{"compound": "the gas-phase ligand exchange Ti(N(CH3)2)2Cl2 + AlCl3 → Ti(N(CH3)2)Cl3 + Al(N(CH3)2)Cl2", "method": "collision-limit rate theory on PW6B95-D3(BJ)//ωB97X-D3(BJ)", "remark": "not checked against measurements; no saddle was found, and the real rate may be far lower; the pair may be trapped as a complex", "upper bound on log10(k∞/cm³ molecule⁻¹ s⁻¹) at 100 °C": -9.9, "upper bound on log10(k∞/cm³ molecule⁻¹ s⁻¹) at 200 °C": -9.8, "upper bound on log10(k∞/cm³ molecule⁻¹ s⁻¹) at 300 °C": -9.8, "upper bound on log10(k∞/cm³ molecule⁻¹ s⁻¹) at 400 °C": -9.7}
{"compound": "RhCl(PF3)2 + CH3CH(CH3)OH → Rh(CH3CH(CH3)O)(PF3)2 + HCl (protonolysis, gas phase)", "method": "collision-limit rate theory on r²SCAN-D4//ωB97X-D3(BJ)", "remark": "the same calculation in ωB97M-V missed its lab check on rates; no saddle was found, and the real rate may be far lower", "upper bound on log10(k∞/cm³ molecule⁻¹ s⁻¹) at 100 °C": -20.8, "upper bound on log10(k∞/cm³ molecule⁻¹ s⁻¹) at 200 °C": -18.9, "upper bound on log10(k∞/cm³ molecule⁻¹ s⁻¹) at 300 °C": -17.6, "upper bound on log10(k∞/cm³ molecule⁻¹ s⁻¹) at 400 °C": -16.7}
{"compound": "gas-phase ligand exchange between HfH3I and AlH3 to form HfH4 and AlH2I", "method": "collision-limit rate theory on CCSD(T)//ωB97X-D3(BJ)", "remark": "not checked against measurements; no saddle was found, and the real rate may be far lower; the pair may be trapped as a complex", "upper bound on log10(k∞/cm³ molecule⁻¹ s⁻¹) at 100 °C": -17.8, "upper bound on log10(k∞/cm³ molecule⁻¹ s⁻¹) at 200 °C": -16.0, "upper bound on log10(k∞/cm³ molecule⁻¹ s⁻¹) at 300 °C": -14.9, "upper bound on log10(k∞/cm³ molecule⁻¹ s⁻¹) at 400 °C": -14.1}
{"compound": "gas-phase reaction ScCl3 + CH3CH2OH → Sc(CH3CH2O)Cl2 + HCl", "method": "collision-limit rate theory on PBE0-D3(BJ)//ωB97X-D3(BJ)", "remark": "the same calculation in ωB97M-V missed its lab check on rates; no saddle was found, and the real rate may be far lower; the pair may be trapped as a complex", "upper bound on log10(k∞/cm³ molecule⁻¹ s⁻¹) at 100 °C": -11.0, "upper bound on log10(k∞/cm³ molecule⁻¹ s⁻¹) at 200 °C": -10.7, "upper bound on log10(k∞/cm³ molecule⁻¹ s⁻¹) at 300 °C": -10.4, "upper bound on log10(k∞/cm³ molecule⁻¹ s⁻¹) at 400 °C": -10.3}
{"compound": "gas-phase ligand exchange between AlF3 and Ga(CH3)3 to form Al(CH3)F2 and Ga(CH3)2F", "method": "collision-limit rate theory on PBE0-D3(BJ)//ωB97X-D3(BJ)", "remark": "not checked against measurements; no saddle was found, and the real rate may be far lower; the pair may be trapped as a complex", "upper bound on log10(k∞/cm³ molecule⁻¹ s⁻¹) at 100 °C": -12.5, "upper bound on log10(k∞/cm³ molecule⁻¹ s⁻¹) at 200 °C": -11.6, "upper bound on log10(k∞/cm³ molecule⁻¹ s⁻¹) at 300 °C": -11.0, "upper bound on log10(k∞/cm³ molecule⁻¹ s⁻¹) at 400 °C": -10.6}
{"compound": "gas-phase ligand exchange between Ta(CH3)2I3 and Al(CH3)3 to form Ta(CH3)3I2 and Al(CH3)2I", "method": "collision-limit rate theory on PW6B95-D3(BJ)//ωB97X-D3(BJ)", "remark": "not checked against measurements; no saddle was found, and the real rate may be far lower; one step's saddle wasn't found in DFT", "upper bound on log10(k∞/cm³ molecule⁻¹ s⁻¹) at 100 °C": -9.6, "upper bound on log10(k∞/cm³ molecule⁻¹ s⁻¹) at 200 °C": -9.5, "upper bound on log10(k∞/cm³ molecule⁻¹ s⁻¹) at 300 °C": -9.5, "upper bound on log10(k∞/cm³ molecule⁻¹ s⁻¹) at 400 °C": -9.5}
{"compound": "the gas-phase ligand exchange HfH3F + AlH3 → HfH4 + AlH2F", "method": "collision-limit rate theory on ωB97M-V//ωB97X-D3(BJ)", "remark": "not checked against measurements; no saddle was found, and the real rate may be far lower; the pair may be trapped as a complex", "upper bound on log10(k∞/cm³ molecule⁻¹ s⁻¹) at 100 °C": -18.6, "upper bound on log10(k∞/cm³ molecule⁻¹ s⁻¹) at 200 °C": -16.6, "upper bound on log10(k∞/cm³ molecule⁻¹ s⁻¹) at 300 °C": -15.3, "upper bound on log10(k∞/cm³ molecule⁻¹ s⁻¹) at 400 °C": -14.4}
{"compound": "gas-phase ligand exchange between InF3 and BCl3 to form InClF2 and BCl2F", "method": "collision theory for hard spheres 5 Å across", "remark": "not checked against measurements; no saddle was found, and the real rate may be far lower", "upper bound on log10(k∞/cm³ molecule⁻¹ s⁻¹) at 100 °C": -9.6, "upper bound on log10(k∞/cm³ molecule⁻¹ s⁻¹) at 200 °C": -9.5, "upper bound on log10(k∞/cm³ molecule⁻¹ s⁻¹) at 300 °C": -9.5, "upper bound on log10(k∞/cm³ molecule⁻¹ s⁻¹) at 400 °C": -9.4}
{"compound": "gas-phase ligand exchange between Hf(CH3O)4 and GeH4 to form HfH(CH3O)3 and GeH3OCH3", "method": "collision-limit rate theory on ωB97M-V//ωB97X-D3(BJ)", "remark": "not checked against measurements; no saddle was found, and the real rate may be far lower", "upper bound on log10(k∞/cm³ molecule⁻¹ s⁻¹) at 100 °C": -27.1, "upper bound on log10(k∞/cm³ molecule⁻¹ s⁻¹) at 200 °C": -22.8, "upper bound on log10(k∞/cm³ molecule⁻¹ s⁻¹) at 300 °C": -20.0, "upper bound on log10(k∞/cm³ molecule⁻¹ s⁻¹) at 400 °C": -18.0}
{"compound": "gas-phase protolysis Nb(N(CH3)2)5 + HCl → Nb(N(CH3)2)4Cl + HN(CH3)2", "method": "collision theory for hard spheres 5 Å across", "remark": "not checked against measurements; no saddle was found, and the real rate may be far lower", "upper bound on log10(k∞/cm³ molecule⁻¹ s⁻¹) at 100 °C": -9.4, "upper bound on log10(k∞/cm³ molecule⁻¹ s⁻¹) at 200 °C": -9.4, "upper bound on log10(k∞/cm³ molecule⁻¹ s⁻¹) at 300 °C": -9.3, "upper bound on log10(k∞/cm³ molecule⁻¹ s⁻¹) at 400 °C": -9.3}
{"compound": "gas-phase reaction CoCl2 + CH3OH → Co(CH3O)Cl + HCl", "method": "collision-limit rate theory on PBE0-D3(BJ)//ωB97X-D3(BJ)", "remark": "the same calculation in ωB97M-V missed its lab check on rates; no saddle was found, and the real rate may be far lower", "upper bound on log10(k∞/cm³ molecule⁻¹ s⁻¹) at 100 °C": -17.2, "upper bound on log10(k∞/cm³ molecule⁻¹ s⁻¹) at 200 °C": -15.4, "upper bound on log10(k∞/cm³ molecule⁻¹ s⁻¹) at 300 °C": -14.2, "upper bound on log10(k∞/cm³ molecule⁻¹ s⁻¹) at 400 °C": -13.3}
{"compound": "gas-phase ligand exchange between TiH2Br2 and AlH3 to form TiH3Br and AlH2Br", "method": "collision-limit rate theory on PBE0-D3(BJ)//ωB97X-D3(BJ)", "remark": "not checked against measurements; no saddle was found, and the real rate may be far lower; the pair may lose H2 instead; one step's saddle wasn't found in DFT; the pair may be trapped as a complex", "upper bound on log10(k∞/cm³ molecule⁻¹ s⁻¹) at 100 °C": -15.6, "upper bound on log10(k∞/cm³ molecule⁻¹ s⁻¹) at 200 °C": -14.1, "upper bound on log10(k∞/cm³ molecule⁻¹ s⁻¹) at 300 °C": -13.1, "upper bound on log10(k∞/cm³ molecule⁻¹ s⁻¹) at 400 °C": -12.4}
{"compound": "gas-phase ligand exchange between NbI5 and Al(CH3)2Cl to form NbClI4 and Al(CH3)2I", "method": "collision-limit rate theory on ωB97M-V//ωB97X-D3(BJ)", "remark": "not checked against measurements; no saddle was found, and the real rate may be far lower; one step's saddle wasn't found in DFT", "upper bound on log10(k∞/cm³ molecule⁻¹ s⁻¹) at 100 °C": -9.8, "upper bound on log10(k∞/cm³ molecule⁻¹ s⁻¹) at 200 °C": -9.7, "upper bound on log10(k∞/cm³ molecule⁻¹ s⁻¹) at 300 °C": -9.7, "upper bound on log10(k∞/cm³ molecule⁻¹ s⁻¹) at 400 °C": -9.6}
{"compound": "the gas-phase ligand exchange HfH2F2 + AlH3 → HfH3F + AlH2F", "method": "collision-limit rate theory on CCSD(T)//ωB97X-D3(BJ)", "remark": "not checked against measurements; no saddle was found, and the real rate may be far lower; the pair may be trapped as a complex", "upper bound on log10(k∞/cm³ molecule⁻¹ s⁻¹) at 100 °C": -16.7, "upper bound on log10(k∞/cm³ molecule⁻¹ s⁻¹) at 200 °C": -15.0, "upper bound on log10(k∞/cm³ molecule⁻¹ s⁻¹) at 300 °C": -13.9, "upper bound on log10(k∞/cm³ molecule⁻¹ s⁻¹) at 400 °C": -13.1}
{"compound": "bimolecular gas-phase abstraction step GeH3 + Al(CH3)2Cl → GeH3Cl + Al(CH3)2", "method": "collision-limit rate theory on PW6B95-D3(BJ)//ωB97X-D3(BJ)", "remark": "no saddle was found, and the real rate may be far lower", "upper bound on log10(k∞/cm³ molecule⁻¹ s⁻¹) at 100 °C": -23.8, "upper bound on log10(k∞/cm³ molecule⁻¹ s⁻¹) at 200 °C": -20.8, "upper bound on log10(k∞/cm³ molecule⁻¹ s⁻¹) at 300 °C": -18.8, "upper bound on log10(k∞/cm³ molecule⁻¹ s⁻¹) at 400 °C": -17.3}
{"compound": "gas-phase protolysis Co(acac)2 + H2O2 → Co(acac)(OOH) + Hacac", "system": "Hacac: acetylacetone (enol), acac: acetylacetonate", "method": "collision-limit rate theory on r²SCAN-D4//ωB97X-D3(BJ)", "remark": "the same calculation in ωB97M-V missed its lab check on rates; no saddle was found, and the real rate may be far lower", "upper bound on log10(k∞/cm³ molecule⁻¹ s⁻¹) at 100 °C": -19.7, "upper bound on log10(k∞/cm³ molecule⁻¹ s⁻¹) at 200 °C": -17.1, "upper bound on log10(k∞/cm³ molecule⁻¹ s⁻¹) at 300 °C": -15.3, "upper bound on log10(k∞/cm³ molecule⁻¹ s⁻¹) at 400 °C": -14.1}